Simulation summary

Calculations on a melt-quenched W₂N film of about 10 Å thickness between two fcc Rh(111) crystals (the lowest in energy of 3 small samples, listed from the bottom up, close-packed rows parallel, the two leads aligned) with RPBE (remark: the same calculation in r2SCAN missed its lab check; a learned potential made the glass) yield a rigid work of separation at the weakest rigid cut of 2.98 J/m^2, a relaxed work of separation at the weakest unrelaxed cut of 2.86 J/m^2, a rigid work of separation between the lower Rh and the W₂N of 4.90 J/m^2 and an unrelaxed work of separation of the W₂N/upper Rh interface of 5.12 J/m^2.

With r2SCAN+rVV10, we obtain for the etch step SF4(g) → F (on 3 La) + SF3 (on 2 La and 1 O), with the surface's La-O formed (SF4 breaking its S-F bond) on h-La₂O₃(0001), bare (1.20 nm² cell) (remark: not checked against measurements; no saddle was found; the path starts from an adduct; the saddle covers only a later part of the step) a kinetic barrier from the starting point of the reaction pathway of 0.00 eV.

Calculations on zinc and tungsten co-doped tetragonal-phase ZrO₂ (P42/nmc), at 3.12% and 3.12% of cation sites, respectively (stress-free, one quasi-random Zr30ZnWO64 cell) with HSE06 on r2SCAN+rVV10 geometries (remark: not checked against measurements) yield an E_HOMO − E_HOMO(polar Pca2_1 phase), anion-aligned of -0.19 eV and a CBM position referenced to the CBM of the polar Pca21 phase, using anion alignment of 0.38 eV.

With HISS, we obtain for a Hᵢ-Ba_Hf pair in m-hafnium oxide (net spin 1 μB at charge 0 and 0 μB at charge -1, in a metastable form at charge -1) (remark: one charge is never the lowest (negative U); such values missed their lab check) a structural relaxation energy of the q = 0 state from the atomic positions of the q = -1 state of 1.39 eV, a dimensionless Huang–Rhys coupling constant S for the defect relaxing in charge state 0 from its charge -1 geometry of 57, an effective harmonic phonon energy of the q = 0 potential energy curve in the 0/-1 configuration coordinate diagram of 21 meV, a structural relaxation energy of the q = -1 state from the atomic positions of the q = 0 state of 1.79 eV, a dimensionless Huang–Rhys coupling constant S for the defect relaxing in charge state -1 from its charge 0 geometry of 71 and an effective harmonic phonon energy of the q = -1 potential energy curve in the 0/-1 configuration coordinate diagram of 22 meV.

Calculations on an ordered monolayer of the carboxylic acid C3H6O2 (R-COOH → RCOO* + ½ H2, R = ethyl) on (110) face of bare tantalum (4.35 molecules per nm², 1 per cell) with r2SCAN+rVV10 on rev-vdW-DF2 geometries (remark: this kind of calculation missed its lab check; such changes were mostly too negative; a carboxylate has bent over, and binds through its carbon too) yield a change in work function after coating (Δφ) of -1.81 eV.

With r2SCAN, we obtain for an H atom (neighbours In at 1.79 Å (which has 5 O), Zn at 1.96 Å (3 O); nearest O at 2.50 and 2.74 Å) at an O vacancy holding one H (charge 0; as H on metal; the missing O was bonded to 2 In and 1 Ga; nearest metals Ga at 1.9 Å, In at 2.3 Å, Zn at 2.7 Å, In at 2.7 Å and In at 3.6 Å) in amorphous InGaZnO₄ quenched at 270 K/ps (remark: a learned potential made the glass; it may ionize in a larger cell; this form is never the stable one in HSE06) a s-orbital spin population in the atom's PAW sphere of 0.013 electrons.

With r2SCAN, we obtain for La on Ta's site in TaC [Fm-3m] (rich limits set by the pure elements or spontaneous vacancies, ignoring other compounds) (remark: not checked against measurements) a solution energy of La under Ta-rich conditions, relative to bulk La of 3.34 eV and a solution energy of La under C-rich conditions, relative to bulk La of 2.71 eV.

With rev-vdW-DF2, we obtain for subsurface N interstitial in Cu(100) (the most weakly bound atom of an adsorbed layer of 5.1 N atoms/nm² (3 per cell), with the others left on the surface, most stable site 2.15 to 4.3 Å deep) a frozen-host frequency of the lowest-lying of the three vibrational modes of the nitrogen atom of 497 cm⁻¹, an intermediate frequency among the three frozen-host vibrational modes of the nitrogen atom of 515 cm⁻¹ and a N local vibrational mode (LVM) frequency, highest of three, host frozen of 527 cm⁻¹.

With RPBE on r2SCAN geometries, we obtain for Pt_Ti substitutional defect in amorphous TiSi (mean over sites) (remark: not checked against measurements; a learned potential made the glass) a substitutional formation energy referenced to bulk Pt and bulk Ti of 0.09 eV.

With HSE06, we obtain for Be on Ga's site next to Ca on Ga's site in beta-Ga2O3 [C2/m] (in its lowest form at each charge) (remark: not checked against measurements) a minimum principal component of the elastic dipole tensor for q = 0 (positive = expansive) of 1.5 eV, a median of the three elastic dipole tensor eigenvalues for the defect with charge 0 (positive when the crystal tends to expand) of 10.9 eV and an elastic dipole tensor, max. principal value (q = 0, > 0 for expansion) of 11.5 eV.

With r2SCAN on HSE06 geometries, we obtain for an O_C-O_C pair in diamond (carbon) (charge +1, spin 1/2, about Cs symmetry, nucleus: C with 4 C at 1.54 to 1.55 Å, 2.51 Å from the atom with the most spin, mean of 2 alike) (remark: in a test radical the isotropic part was over 25% off the all-electron value) a carbon-13 contact hyperfine coupling of 15.1 MHz and a dipolar ¹³C hyperfine coupling constant T (A∥ = a_iso + 2T) of 1.43 MHz.

Calculations on an O atom (of a hydroxyl; neighbours Zn at 2.13 Å (which has 5 O), In at 2.21 Å (6 O), Zn at 2.21 Å (5 O); H at 0.965 Å; 0.96 Å from the defect) at interstitial H (charge -1; as a hydroxyl; nearest metals In at 2.7 Å, Zn at 2.7 Å, Zn at 2.7 Å, Ga at 2.9 Å and Zn at 3.0 Å) in amorphous 2:1:2 indium-gallium-zinc oxide with HSE06 ΔSCF on r2SCAN geometries (remark: a learned potential made the glass; metals trap two of the electrons, and in HSE06 such forms are almost never as stable as charge +1; includes a lasting rearrangement of the glass; without the cell's charged background, about 0.2 eV higher per unit of positive charge) yield an oxygen 1s core-level binding energy minus its mean value in the film without defects of 1.06 eV.

With r2SCAN, we obtain for an O atom (bonded to 4 In; 3.77 Å from the defect) at an O vacancy (charge 0; the missing O was bonded to 3 In and 1 Ga; nearest metals In at 2.0 Å, In at 2.1 Å, In at 2.1 Å, Ga at 2.3 Å and Ga at 4.0 Å) in amorphous In-Ga mixed oxide with a molar In-to-Ga ratio of 2:1 (remark: not checked against measurements; a learned potential made the glass; it may ionize in a larger cell; with the core hole its sign may differ) an initial-state oxygen 1s core-electron binding energy minus its mean value in the film without defects of -0.16 eV and an initial-state contribution to the O 1s binding energy shift, referenced to the same atom with no defect present of -0.05 eV.

Calculations on the reaction Si-O + CH3OH → Si-OCH3 + H-O of one molecule with one Si-O bond in amorphous La2Si2O7 (at one 1.64 Å bond picked as typical, with the attacked Si bonded to 4 O, and the leaving O to 1 Si and 2 La at angles of 86° and 165° to the bond) with r2SCAN+rVV10 (remark: this method missed its lab check on reaction energies; a learned potential made the glass; other bonds change too; the search is unsure in glasses with a metal; the molecule splits at another bond first) yield a ΔG of reaction at 25 °C, 1 bar per gas of 1.57 eV, a ΔG of reaction at 400 °C, 1 bar per gas of 2.33 eV and a ΔG of reaction at 900 °C, 1 bar per gas of 3.29 eV.

Calculations on the reaction Al(hfac)I2* → Al(hfac)I* + I* on Al/Cu-terminated θ-CuAl2(101) (hfac: hexafluoroacetylacetonate) with RPBE//rev-vdW-DF2 (remark: this method puts whole depositions too far uphill) yield a reaction energy with each species adsorbed separately of -0.76 eV.

Calculations on the first transition state in the aqueous cleavage of the Si-O bond of Si(OH)3-OC(O)CH3 (a cluster model of deposited SiO2) by water (3 further explicit waters, in pure water, associative path; at this point: Si-O forms) with ωB97M-V/SMD//B3LYP-D4 yield a Wiberg bond index of the Si–O bond to the leaving group of 0.54, an IAO net charge q(Si) of the central atom of 1.90 e, an IAO partial charge of the leaving oxygen atom of -0.67 e and a Wiberg bond index of the forming Si–O bond of 0.23.

With HSE06, we obtain for C_O in alpha-alumina (remark: an unsure finite-size correction; the carriers may be the host's own; a charge may not be stable; the host's gap may be too narrow) a (5+/6+) level relative to the valence band maximum of 0.30 eV and a (5+/6+) level's depth below the conduction band minimum of 7.82 eV.

Calculations on Y at the Cu(111)/β-Si₃N₄(0001) coincidence interface (one solute atom per 0.50 nm², matched at 9:1 surface cells, rotated by 0°, Si3N4 strained by -0.3% and -0.3%) with PBEsol (remark: the same calculation in r2SCAN missed its lab check; an idealized interface, with no sites tried inside the Si3N4; the conductor would break within itself first; the fracture surfaces are metastable; includes a transfer of charge that parted faces wouldn't have) yield a Rice-Wang change in cleavage work per impurity atom (negative when embrittling), impurity left on the Si₃N₄ side of the cleaved interface of -1.49 eV.

With HSE06 ΔSCF on r2SCAN geometries, we obtain for an In atom (neighbours O at 2.10, 2.13, 2.14 and 2.18 Å; H at 1.92 Å; nearest metal In at 3.16 Å; 1.92 Å from the defect) at an O vacancy holding one H (charge +1; as H on metal; the missing O was bonded to 3 In and 1 Zn; nearest metals In at 2.2 Å, In at 2.3 Å, Zn at 2.5 Å, In at 2.6 Å and Ga at 3.3 Å) in amorphous 4:1:1 indium-gallium-zinc oxide (remark: not checked against measurements; a learned potential made the glass; without the cell's charged background, about 0.2 eV higher per unit of positive charge) an indium 3d core-level binding energy minus its mean value in the film without defects of 0.36 eV.

With ωB97M-V with measured sublimation enthalpies, we obtain for the reaction Co(iPr-amd)2(g) + 7/18 (CH3)2NNH2(g) → Co(s) + 17/9 HiPr-amd(g) + 7/18 CH3NCH2(g) + 5/18 CH3CN(g) + 1/3 HCN(g) (HiPr-amd: N,N'-diisopropylacetamidine, iPr-amd: N,N'-diisopropylacetamidinate) (remark: this method missed its lab check) a ΔH(298 K) of reaction of -0.36 eV.

Calculations on an unsaturated bond on Si coordinated by two Si atoms and one O atom close to where the HfO₂/SiO₂ film meets the Si(001) surface (model 2) (0.5 Å into the Si from interface 1, the upper (001) face of Si against SiO2, total charge 0, reaction: Si• + HCl → Si-Cl + H) with r2SCAN+rVV10 (remark: one path at one site in one model; not checked against measurements) yield an energy of the reaction-path starting point relative to the neutral dangling bond and HCl at infinite separation of -0.47 eV, an apparent activation energy relative to the separated neutral dangling bond and gas-phase HCl of 0.06 eV, a final-state energy relative to the isolated neutral dangling bond and gas-phase HCl of -0.36 eV and a total-energy change from separated reactants to separated products of -0.22 eV.

Calculations on an antiparallel bilayer of CdI₂-type ZnCl₂ on PtS₂ with AbC BaC stacking (sites lettered from the bottom, anions in capitals, strained to a common lattice) with HSE06-D3(BJ) on r2SCAN+rVV10 geometries (remark: not checked against measurements) yield a change in electrostatic potential from the bottom vacuum to the top vacuum of 99.9 mV.

With PBEsol, we obtain for the band of the antisymmetric deformation of CH3 bonded to Si (mixed with the antisymmetric deformation of CH3 bonded to N; umbrella of CH3 bonded to N; 7 modes per cell) at the reacting site after the step SiMe3(NMe2) → SiMe3* + NMe2* on Ru(0001) with a (2×2) O adlayer at quarter-monolayer coverage in hcp hollows (1.0 nm² cell) (remark: not checked against measurements; the product may have lower forms) an absolute IR intensity A per cell (E-field perpendicular to the surface) of 6.2 km/mol.

Calculations on an ordered monolayer of the phosphonic acid C4H11O3P (R-PO(OH)2 → RPO3H* + ½ H2, R = butyl) on bare WC(0001), ending in W (4.55 molecules per nm², 1 per cell) with rev-vdW-DF2 (remark: this kind of calculation missed its lab check) yield a monolayer height, measured from the uncoated surface's highest atom to the molecules' highest atom with H omitted of 7.4 Å.

Calculations on the reaction NiCl2* → NiCl* + Cl* on Ni/Si-terminated NiSi(111) precovered with 5.2 I per nm² (1.16 nm² cell) with r2SCAN+rVV10//rev-vdW-DF2 (remark: the same calculation in rev-vdW-DF2 missed its lab check on clean surfaces' barriers; the barrier may be too high, as the path starts above the reactants' lowest state; the saddle has no imaginary mode on a rigid slab; the layer rearranges into a higher form than its reference, and a lower one may exist; any barrier to entering the layer is left out; the saddle is mainly another motion than the bond's breaking) yield an E_a,app (from the gas-phase reactant) of -2.24 eV.

Calculations on a Hᵢ-Sc_Hf pair in HZO [Pc] (polar orthorhombic phase, Hf and Zr in alternate (001) planes, charge -1, spin 1/2, about C1 symmetry, nucleus: Hf with 7 O at 2.04 to 2.28 Å and 1 H at 2.42 Å, 3.36 Å from the atom with the most spin) with PBEsol on HSE06 geometries (remark: this charge is never the stable one) yield a Voronoi spin population of the atom of 0.046 electrons.

Calculations on gaseous IrF4 (name: iridium tetrafluoride) with binary-encounter-Bethe (BEB) theory on G0W0 levels//ωB97X-D3(BJ) (remark: not checked against measurements) yield a Maxwell-averaged electron ionisation rate coefficient ⟨σv⟩ at T_e = 2 eV of 4.1e-17 m³/s, a Maxwell-averaged electron ionisation rate coefficient ⟨σv⟩ at T_e = 3 eV of 5.8e-16 m³/s, a Maxwell-averaged electron ionisation rate coefficient ⟨σv⟩ at T_e = 5 eV of 5.9e-15 m³/s and a Maxwell-averaged electron ionisation rate coefficient ⟨σv⟩ at T_e = 10 eV of 4.4e-14 m³/s.

With CCSD(T)//ωB97X-D3(BJ), we obtain for gas-phase e⁻ + CuCl(C5H5N) → [CuCl]⁺ + C5H5N + 2 e⁻ (py: pyridine) (remark: not checked against measurements) a thermodynamic threshold energy at 0 K of 12.30 eV.

With RPBE//rev-vdW-DF2, we obtain for MoF₅* → MoF₄* + F* on Mo(110) already carrying 14.3 × 10¹⁴ Al adatoms/cm² (1.12 nm² cell) (remark: the top lies below the separated reactants or products) an E_a,app (from the gas-phase reactant) of -2.13 eV and a transition-state energy relative to that on the clean surface, both referenced to the gas phase of 0.36 eV.

Calculations on Na_Dy in cubic dysprosium oxide [Ia3̄] (on the 8a site with 6 O neighbours at a mean 2.28 Å) with HSE06 (remark: the host's gap may be too narrow; 4f levels left out) yield a (0/2+) level relative to the valence band maximum of 0.97 eV and a (0/2+) level's depth below the conduction band minimum of 4.49 eV.

Calculations on an O atom (neighbours Zn at 1.86 Å (which has 2 O), Ga at 1.87 Å (5 O), Zn at 1.97 Å (4 O); 1.79 Å from the defect) at an O vacancy with one H 3.9 Å away (charge 0; as H on metal; the missing O was bonded to 2 Ga and 1 Zn; the metals nearest to the vacant site are Zn at 1.4 Å, Ga at 1.9 Å, Ga at 2.3 Å, Zn at 3.1 Å and Zn at 3.7 Å) in amorphous In-Ga-Zn oxide (In:Ga:Zn = 1:3:2) with HSE06 on r2SCAN geometries (remark: a learned potential made the glass; this form is never the stable one in HSE06) yield a s-orbital spin population in the atom's PAW sphere of 0.004 electrons and a p spin population ρ_p inside the atom's PAW sphere of 0.066 electrons.

Calculations on the transition state of the gas-phase protolysis NiCl2 + HN(CH3)2 → Ni(N(CH3)2)Cl + HCl (triplet path) with ωB97X-D3(BJ) yield a r_Ni–Cl (breaking bond) of 2.55 Å, a Ni-Cl Mayer bond order (breaking bond) of 0.32, a r_H–N (breaking bond) of 1.76 Å, a H-N Mayer bond order (breaking bond) of 0.11, a d(Ni–N) of the forming bond of 1.83 Å and a BO_Mayer(Ni–N) of the forming bond of 0.91.